Calculated properties

Formula, Symmetry, System, Method, Remark, Result
SnZnO2, P4/nmm, -, DFT-LDA, -, lowest zone-center optical phonon frequency (negative if imaginary) -37.39 cm-1
Pb₂ZrTiO₆, Amm2, -, r2SCAN meta-GGA, -, lowest zone-center optical phonon frequency (negative if imaginary) -33.31 cm-1
HfMoNb2N4, Pmm2, -, PET-MAD-S 1.6 (machine-learned potential), -, lowest zone-center optical phonon frequency (negative if imaginary) 147.1 cm-1
BN, Fmm2, uniaxially strained by -2% along [010], DFT-LDA, -, lowest zone-center optical phonon frequency (negative if imaginary) 755.3 cm-1
HfSSe, C2/m, under +0.75% shear between [010] and [001], PBE+D3(BJ), -, lowest zone-center optical phonon frequency (negative if imaginary) 55.03 cm-1
NbP, I4₁md, under biaxial strain of +1% in the (001) plane, revPBE, -, lowest zone-center optical phonon frequency (negative if imaginary) 175.8 cm-1
GaAlSe₃, R3̄, -, MACE-MPA-0 (machine-learned potential), -, lowest zone-center optical phonon frequency (negative if imaginary) 39.95 cm-1
GaAlTe₃, C2/m, -, PET-MAD-S 1.6 (machine-learned potential), -, lowest zone-center optical phonon frequency (negative if imaginary) -42.26 cm-1
NaInI4, P3m1, -, PBE+D3(BJ), -, lowest zone-center optical phonon frequency (negative if imaginary) 18.72 cm-1
HfTiN, Pmn2₁, -, PET-OMAD-S (machine-learned potential), -, lowest zone-center optical phonon frequency (negative if imaginary) 111.4 cm-1
In₂Ga₃Sb₅, C2, -, GGA-PBE, -, lowest zone-center optical phonon frequency (negative if imaginary) 53.38 cm-1
Co₂Pd, P3̄m1, under biaxial strain of -3% in the (0001) plane, MEAM (force field), -, lowest zone-center optical phonon frequency (negative if imaginary) 145.8 cm-1
CaSrZr₂O₆, P4/mmm, -, SevenNet-l3i5 (machine-learned potential), -, lowest zone-center optical phonon frequency (negative if imaginary) -191.9 cm-1
Ti3Ni3GeSi2, P-6, -, MACE-MPA-0 (machine-learned potential), -, lowest zone-center optical phonon frequency (negative if imaginary) 118.6 cm-1
CdHgCl₄, C2/m, -, PBE+D3(BJ), -, lowest zone-center optical phonon frequency (negative if imaginary) 32.28 cm-1; ⟨ε∞⟩ 3.846; directionally averaged long-wavelength refractive index 1.961
Sc₄AlN₅, R3̄m, -, PET-OMAD-S (machine-learned potential), -, lowest zone-center optical phonon frequency (negative if imaginary) 126.3 cm-1
CuAuSn8, C222, -, PET-OMat-S (machine-learned potential), -, lowest zone-center optical phonon frequency (negative if imaginary) 35.68 cm-1
Sr₂NbSnO₆, P4/mmm, -, CHGNet 0.3.0 (machine-learned potential), -, lowest zone-center optical phonon frequency (negative if imaginary) -95.03 cm-1
PtNiCu, P3m1, -, EAM (force field), -, lowest zone-center optical phonon frequency (negative if imaginary) 75.30 cm-1
Mo₂Fe₂NiSi₄, P3m1, -, MACE-MPA-0 (machine-learned potential), -, lowest zone-center optical phonon frequency (negative if imaginary) 62.45 cm-1
CuPt-ordered In₂PAs, -, under biaxial strain of +1.5% in the (0001) plane, GFN1-xTB (tight binding), -, lowest zone-center optical phonon frequency (negative if imaginary) 30.84 cm-1
YSc₂InN₄, P2/m, under +1.5% shear between [100] and [010], GGA-PBEsol, -, lowest zone-center optical phonon frequency (negative if imaginary) 113.7 cm-1
marcasite FeS₂, Pnnm, uniaxially strained by +1.6% along [001], DFT-LDA, -, lowest zone-center optical phonon frequency (negative if imaginary) 211.6 cm-1
Li₄AsH, I4₁/a, -, PET-MAD-S 1.6 (machine-learned potential), -, lowest zone-center optical phonon frequency (negative if imaginary) 98.12 cm-1
Pd₂Pt₂GeSi, P6̄m2, -, PET-OMat-S (machine-learned potential), -, lowest zone-center optical phonon frequency (negative if imaginary) -108.6 cm-1
AlN, -, isolated sheet, r2SCAN meta-GGA, doubtful, lowest zone-center optical phonon frequency (negative if imaginary) 443.7 cm-1
MgH4ZnO4, P2/m, -1.2% biaxial strain in the (100) plane, PBE+D3(BJ), -, lowest zone-center optical phonon frequency (negative if imaginary) 147.9 cm-1; ⟨ε∞⟩ 2.992; directionally averaged long-wavelength refractive index 1.730
CaZnSeTe, R3m, -, PET-MAD-S 1.6 (machine-learned potential), -, lowest zone-center optical phonon frequency (negative if imaginary) 43.24 cm-1
CdSc2O4, I-4, -, SevenNet-l3i5 (machine-learned potential), -, lowest zone-center optical phonon frequency (negative if imaginary) 120.0 cm-1
LaYS₃, P3m1, -, DFT-LDA, -, lowest zone-center optical phonon frequency (negative if imaginary) 87.31 cm-1
MnGeO₃, R3c, -, MACE-MPA-0 (machine-learned potential), -, lowest zone-center optical phonon frequency (negative if imaginary) 138.2 cm-1
Mn₂HgTe₃, I4̄m2, -, PET-OMat-S (machine-learned potential), not the ground state, lowest zone-center optical phonon frequency (negative if imaginary) 29.45 cm-1